First-principles data

HfNiCu₂O₆ (space group #146) by r²SCAN+U => shear modulus 82 GPa, Young's modulus 216 GPa
Co₂KTe₂ (space group #65) by r²SCAN => density 5.42 g/cm³, energy above competing phases 86 meV/atom, cohesive energy 3.34 eV/atom
FeBi₂Te₅ (space group #12) by r²SCAN+rVV10 => largest atomic moment 3.26 μB, magnetisation 0.00 T, lead of parallel spins over the best other order -148 meV per magnetic atom
ScSbSe₂ (space group #62), no spin by r²SCAN+rVV10 => volume 28.1 Å³ per atom
BaTe2F10 (space group C2/c) by HSE06+D3 => calculated band gap 6.69 eV
PdMn₂Cr (space group #225) by r²SCAN => volume 14.8 Å³ per atom
InCuCs₂Cl₆(211) (space group #225) by r²SCAN => surface energy 0.20 J/m²
ZrFeP (space group Pnma) by r²SCAN => largest atomic moment 2.31 μB, magnetisation 0.00 T, size of the spin polarisation at Fermi level 0.00 %, lead of parallel spins over the best other order -74 meV per magnetic atom
MgBe2N2 (space group P-3m1) by GGA-PBEsol => shear modulus 173 GPa, Young's modulus 399 GPa
LaYIrO5 (space group C2/m) by r²SCAN => net magnetic moment 0.00 μB per atom
GeMoO₅ (space group #9) by r²SCAN+rVV10 => density 5.43 g/cm³, energy above competing phases 71 meV/atom, cohesive energy 5.41 eV/atom, states at Fermi level 0.06 per eV per atom
AlMn₃MoAs₄ (space group #11) by r²SCAN+rVV10 (remark: the magnetic order is undecided) => largest atomic moment 3.92 μB, magnetisation 0.30 T, size of the spin polarisation at Fermi level 11 %, lead of parallel spins over the best other order -54 meV per magnetic atom